First-principles data

Calculations on a neutral Rh monovacancy ($\mathrm{V_{Rh}}$) (next to 4 Ni and 8 Rh) in Rh$_{4}$Ni [No. 139] (25-site supercell, μ_Rh at the Rh-rich limit) with PET-OMat-S (machine-learned potential) yield a defect formation enthalpy ΔH$_{f}$ of 1.69 eV.
With HSE, we obtain for a (010) film of Au6Ag5Sn (about 9 Å thick ({11-20} on the underlying hexagonal axes), with Pd for the outermost Ag) a theoretical VBM–CBM gap of 0.00 eV.
Calculations on SrPbBaBN$_{3}$ [No. 139] with vdW-DF3-opt1 yield a ΔE$_{f}$ of -0.71 eV/atom.
With r²SCAN, we obtain for the (11-20) surface of Ir [R-3m] (10.8 Å film) a surface energy of 3.04 J m-2.